Simulation summary

Q: What does r2SCAN, for the best-conducting or the mean polarisation give for BiSb2Te (space group R-3m)?
A: The first plasmon energy E<sub>p</sub> (best-conducting or mean polarisation) is 5.34 eV.

Q: What does r2SCAN+rVV10, for the best-conducting or the mean polarisation give for tetragonal Cu2 K1 S2 (space group I4/mmm, #139) (wavelength: 1494, thickness: 10)?
A: The first plasmon energy E<sub>p</sub> (best-conducting or mean polarisation) is 1.44 eV.

Task: estimate the r2SCAN, for the best-conducting or the mean polarisation result for 1T-TiSe<sub>2</sub>.
Answer: first plasmon energy E<sub>p</sub> (best-conducting or mean polarisation) 7.05 eV

Task: estimate the r2SCAN+rVV10, for the best-conducting or the mean polarisation result for monoclinic Hg1 I4 (space group C2/c, #15) (remark: above a zero of ε1 at 3.04 eV that is too damped to count).
Answer: first plasmon energy E<sub>p</sub> (best-conducting or mean polarisation) 4.42 eV